With rev-vdW-DF2, we obtain for Ru(CO)4 adsorbed on Ru/Si-terminated CsCl-type RuSi(110) precovered with 10.3 H per nm² (0.97 nm² of surface per periodic cell) (remark: the layer rearranges into a higher form than its reference, and a lower one may exist; it may split as it lands) a nearest-neighbour Ru_ads–Si_surf distance of 2.41 Å, a shortest Ru-Ru bond length at the adsorbate/surface interface of 2.90 Å, a nearest-neighbour C_ads–Ru_surf distance of 2.10 Å, a maximum Ru–C bond distance in the adsorbate of 2.12 Å and a maximum C–O bond distance in the adsorbate of 1.17 Å.